MgCp2 adsorbed on fluorinated rutile SnO2(110), with 4.7 terminal F and 4.7 bridging F per nm², coverage 0.78 per nm², intact by r2SCAN+rVV10 (remark: partly dissociated, with a bond stretched by over 18%; the gap nearly closes, so it's sensitive to the cell and method; at best metastable, as a reacted form is lower in r2SCAN+rVV10) => shortest bond from adsorbate Mg to surface F 1.95 Å, largest change in Mg-C bond length on adsorption 1.517 Å, largest change in C-C bond length on adsorption -0.053 Å
amorphous In-Zn oxide (In:Zn = 5:1), In atom (bonded to 6 O; 3.99 Å from the defect) at an O vacancy (charge +2; the missing O was bonded to 3 In and 1 Zn; nearest metals Zn at 2.1 Å, In at 2.4 Å, In at 2.5 Å, In at 2.6 Å and In at 3.1 Å) by LAK on r2SCAN geometries (remark: such values missed their lab check, which had only other elements; a learned potential made the glass) => quadrupole coupling C_Q of ¹¹⁵In 230 MHz
perovskite (CaTiO3)_8 containing 1 Ca-site Bi and 1 Ti-site Sc, one SQS supercell relaxed to zero stress, P1 symmetry, pseudocubic a ≤ b ≤ c by PBEsol (remark: the same calculation in PBEsol on the r2SCAN+rVV10 structure missed its lab check) => optical permittivity along a 6.08, optical permittivity along b 6.05, optical permittivity along c 6.08
β-Si3N4 (0001) surface with NH2 and NH densities of 6.0 and 6.0 nm⁻², respectively, reaction N-H* + Cu(dmap)2 → N-Cu(dmap)* + Hdmap (first ligand exchange; dmap = 1-dimethylamino-2-propoxo), A = 1.50 nm² per surface cell by r2SCAN+rVV10 => length of the new Cu-N bond in the product 1.80 Å